Calculated properties

Within r2SCAN ΔSCF, an O atom (of a hydroxyl; neighbours Ga at 2.07 Å (which has 4 O), In at 2.20 Å (6 O), In at 2.26 Å (7 O); H at 0.979 Å; 0.98 Å from the defect) at interstitial H (charge -1; as a hydroxyl; nearest metals Ga at 2.6 Å, Ga at 2.6 Å, In at 2.6 Å, Ga at 2.6 Å and In at 2.7 Å) in amorphous 3:2:1 indium-gallium-zinc oxide (remark: a learned potential made the glass; it may ionize in a larger cell; metals trap two of the electrons, and in HSE06 such forms are almost never as stable as charge +1; without the cell's charged background, about 0.2 eV higher per unit of positive charge) is found to have an O 1s chemical shift in binding energy, referenced to the average of all O sites in the defect-free film of 1.13 eV.
the conversion of adsorbed 1,3-cyclohexadiene into cyclo[CH2CHCHCHCHCH]* and H* on Ru(0001) precovered with 5.9 CH3/nm² (1.02 nm² cell, chd: 1,3-cyclohexadiene) was studied in harmonic transition-state theory on rev-vdW-DF2 (remark: this method missed its lab check on clean surfaces' barriers; any barrier to entering the layer is left out; may be too fast, as any rise to the separated fragments isn't counted), where its log10 of the reactive sticking coefficient at 300 °C, neglecting site blocking by the layer equals 0.0.
Zn on the Al site at the Σ5 (310)[001] symmetric tilt grain boundary of L1_2 Al3Sc (1.89 solute atoms/nm²) was studied in r2SCAN + Landauer transport (remark: this method missed its lab check on pure metals' clean boundaries; may not be converged), where its solute-induced increase in specific grain boundary resistance equals 0.060 fΩ m², its specific resistance equals 1.85 fΩ m², its mean electron reflection probability equals 51.7 % and its Landauer conductance per unit area equals 0.2791 ×10¹⁵ S/m².
Within ωB97X-D3(BJ), the product complex of the gas-phase ligand exchange Sb(N(CH3)2)3 + Zn(C2H5)2 → Sb(N(CH3)2)2(C2H5) + Zn(N(CH3)2)(C2H5) (multiplicity: singlet) is found to have a length of the Sb–N bond that is cleaved in the reaction of 2.62 Å, a Sb-N MBO (bond broken on reaction) of 0.23, a length of the Zn–C bond that is cleaved in the reaction of 3.37 Å, a Zn-C MBO (bond broken on reaction) of 0.03, a r(Sb–C) for the bond made in the reaction of 2.14 Å and a Mayer bond order of the Sb–C bond formed in the reaction of 1.03.
Within PBEsol on HSE06 geometries, a complex of Ga-site Fe and Ga-site Ca in hexagonal gallium mononitride (charge -1, spin 5/2, about Cs symmetry, nucleus: Ga with 4 N at 1.90 to 1.96 Å, 3.21 Å from the atom with the most spin, mean of 2 alike) (remark: the isotropic part lacks core polarization) is found to have a gallium-69 contact hyperfine constant of 13.5 MHz and a b(⁶⁹Ga) (axial hf term, A∥ = a + 2b) of 1.85 MHz.
Within ωB97M-V/SMD//B3LYP-D4, the first transition state in the aqueous cleavage of the Si-Si bond of SiF3-SiH2CH3 (a cluster model of carbon-doped silicon) by OH⁻ (3 further explicit waters, etchant at 1 mol/L, associative path; at this point: Si-O forms and 2 H transfers) is found to have a Si-Si Wiberg bond order (bond to the leaving group) of 0.92, a charge of the central Si in Knizia's intrinsic atomic orbital scheme of 1.63 e, an IAO charge q(Si) of the leaving atom of 0.58 e and a Wiberg bond index of the forming Si–O bond of 0.17.
Within r2SCAN, a Zn atom (bonded to 4 O; to 5 O without the defect; 3.90 Å from the defect) at an O vacancy (charge +2; the missing O was bonded to 2 In and 1 Zn; nearest metals In at 2.4 Å, In at 2.4 Å, Zn at 2.7 Å, Zn at 3.0 Å and Zn at 3.4 Å) in amorphous In-Zn mixed oxide with a molar In-to-Zn ratio of 1:3 (remark: such values missed their lab check; a learned potential made the glass) is found to have a ⁶⁷Zn quadrupole coupling constant (C_Q) of -14.4 MHz and an asymmetry parameter η of the electric field gradient tensor of 0.41.
A surface Hf atom (bonded to 6 O, and to O of the adsorbate; 1.1 Å below the adsorbate-free surface's top heavy atom) beside reacted HCOOH (split into CHO2 (on Hf) and H (on O)) on clean monoclinic HfO2(001) surface (adsorbate coverage of 0.95 per nm²) was studied in PBEsol ΔSCF on r2SCAN+rVV10 geometries (remark: its lab check passed, but had no case like this; the surface is metastable, as it has a lower form; other products may be lower; less sure for a transition metal in a compound), where its Hf 4f7/2 BE shift from the substrate signal equals 0.31 eV.
Within G0W0 from r2SCAN + r2SCAN relaxation energies, O-site Se in wurtzite beryllium monoxide (remark: an unsure finite-size correction; a charge may not be stable; the host's gap may be too narrow; not converged with the cell's size; not checked against measurements) is found to have a (4+/3+) transition level above the valence band of 1.53 eV and a (3+/2+) triple donor level above the valence band of 1.45 eV.
Al-site Fe in rhombohedral lanthanum aluminium oxide (ground-state configuration in each charge state) was studied in r2SCAN (remark: rough, as the host's stress is far from linear; the spin is unsure; not checked against measurements), where its relaxation volume at charge +1, Fermi level at the top of the valence band equals 0.1 Å³ and its relaxation volume in charge state +1 with the Fermi level at the conduction band minimum equals -0.9 Å³.
Within rev-vdW-DF2, Al(Me-amd)(CH3)2 adsorbed on Al/Cu-terminated θ-CuAl2(101) (Me-amd: N,N'-dimethylacetamidinate) (remark: this method missed its lab check on binding energies) is found to have a free energy of adsorption with harmonic vibrational contributions at 200 °C and 10 Pa of 0.19 eV, a free energy of adsorption with harmonic vibrational contributions at 300 °C and 10 Pa of 0.50 eV and a free energy of adsorption with harmonic vibrational contributions at 400 °C and 10 Pa of 0.81 eV.
A complex of O-site N and O-site F in zirconium(IV) silicate (ZrSiO4) (#141) (charge -1, spin 1/2, about Cs symmetry, nucleus: F with 1 Si at 1.67 Å and 2 Zr at 2.26 to 2.57 Å, part of the defect, 2.26 Å from the atom with the most spin) was studied in DD-PBE0 on HSE06 geometries (remark: this charge is never the stable one), where its ¹⁹F isotropic hfc constant equals -11.3 MHz, its axial component b of the fluorine-19 hyperfine interaction (A∥ = a_iso + 2b) equals 16.3 MHz and its Voronoi atomic spin population ρ equals 0.040 electrons.
Within r2SCAN, a freestanding (100) thin film (t = 0.66 nm) of tantalum(III) nitride (TaN) (#225) (3-atomic-layer-thick film) (remark: not checked against measurements) is found to have a per-atom excess energy E_exc vs. bulk (0 K) of 0.290 eV atom⁻¹ and an energy relative to bulk, normalised to the nominal surface area (T = 0 K) of 1.44 J/m².
the reaction Ti(N(CH3)2)3Cp(g) + 2/3 Si3H8(g) → TiSi2(s) + CpH(g) + 3 CH3NCH2(g) + 11/3 H2(g) was studied in ωB97M(2) with measured sublimation enthalpies and rev-vdW-DF2's formation energy of the solid (remark: the same calculation in ωB97M-V missed its lab check), where its ΔH_rxn(298 K) equals 3.13 eV.
self-trapped holes (a peroxide at charge +2) in amorphous Ga-Zn oxide (Ga:Zn = 1:5) (atoms within a few Å of an O site at the top of the valence band, original bond lengths to Ga of 1.89 Å and to Zn of 2.02, 2.08 and 2.16 Å, E_F at E_C, against the perfect film) was studied in HSE06 (remark: a learned potential made the glass; not checked against measurements, and a related check on crystals missed; one site in one model), where its defect formation energy E^f[X^q] for q = +2 equals 3.02 eV.
Within PBEsol, the band of the bend of OH bonded to Ga (the higher in wavenumber of 2 such; one mode per cell) at the reacting site before the step O-H* + O-AlCl2* → (O)2AlCl* + HCl (earlier: AlCl3 monomer binds at O-H and loses Cl as HCl) on amorphous InGaZnO4 with 6.9 OH per nm² (1.2 nm² cell) (remark: not checked against measurements; one small patch, and a learned potential made the glass; other bonds also changed, which the equation doesn't show; rough, from few k-points) is found to have an I_IR per cell (in-plane, x + y) of 160 km/mol.
Within LAK on r2SCAN geometries, a Ga atom (bonded to 4 O; 3.91 Å from the defect) at an O vacancy with one H 2.6 Å away (charge -1; as H on metal; the missing O was bonded to 3 In; the metals nearest to the vacant site are In at 1.6 Å, In at 2.2 Å, In at 2.5 Å, In at 2.8 Å and Ga at 3.0 Å) in amorphous In-Ga oxide (In:Ga = 3:1) (remark: such values missed their lab check; a learned potential made the glass; it may ionize in a larger cell; metals trap two of the electrons, and in HSE06 such forms are almost never as stable as charge +1) is found to have a ⁷¹Ga QCC (C_Q) of 10.5 MHz.
CH3F(ads) → CH3(ads) + F(ads) on the Co(0001) surface was studied in harmonic transition-state theory on rev-vdW-DF2 (remark: this method missed its lab check on barriers; the barrier may be too low, as DFT didn't follow the whole path), where its log10 of the forward rate constant in s⁻¹ at 200 °C equals 2.7, its log10 of the forward rate constant in s⁻¹ at 300 °C equals 4.5, its log10 of the forward rate constant in s⁻¹ at 400 °C equals 5.9, its 300 °C reverse rate constant per site at unit coverages, log10(k/s⁻¹) equals -4.9 and its log10 of the reaction probability per gas-surface collision at 300 °C equals -8.1.
Within DD-r2SCAN, Al-site Ti in B3 aluminium arsenide (spin magnetic moments of 1 and 2 μB in charge states 0 and -1, respectively) (remark: such values missed their lab check) is found to have an emission linewidth at 0 K for electron capture by the 0 charge state of 0.15 eV and an emission FWHM at 0 K for hole capture in charge state -1 of 0.15 eV.
Within r2SCAN+rVV10, an isolated Ag adatom on Cu(110) under 3% biaxial compressive strain (remark: not checked against measurements) is found to have an activation energy for adatom hopping along the easiest direction of 0.280 eV, a hopping diffusion barrier along the second easiest direction of 0.911 eV and an activation energy for adatom exchange with a surface atom of 0.317 eV.
the reaction HCOOH* → HCOO* + H* on Ir(211) precovered with 1.8 CH2CHCH2 per nm² (1.09 nm² cell) was studied in RPBE//rev-vdW-DF2 (remark: not checked against measurements), where its reaction energy for separately adsorbed reactants and products equals -1.13 eV.
Within RPBE on rescaled r2SCAN geometries, Cl trapped at a vacancy of Ti in RuTi (Pm-3m) (Cl next to 8 Ru and 5 Ti, including the vacancy's formation, Cl taken from Cl2 gas, removed Ti referred to the pure element) (remark: not checked against measurements) is found to have a solution energy E_sol excluding zero-point energy of 4.71 eV and a dissolution energy with r2SCAN zero-point correction of 4.73 eV.
interstitial H near the interfaces of the ZrO2/SiO2/Si(001) structure (2.1 Å into amorphous SiO2 from interface 2, the first SiO2/ZrO2 interface, bonded to 1 O at charge +1 and to 1 Zr at charge -1) was studied in HSE06 (remark: one site in one model; this method missed its lab check; includes rebonding), where its configuration coordinate displacement ΔQ for the +1/-1 transition equals 9.7 amu^½ Å.
Within r2SCAN, an Au interstitial in zincblende zinc monosulfide (#216) (in the lowest-energy configuration along its migration path) (remark: not checked against measurements) is found to have a relaxation volume at charge +1, Fermi level at the top of the valence band of 29.5 Å³ and a relaxation volume in charge state +1 with the Fermi level at the conduction band minimum of 38.9 Å³.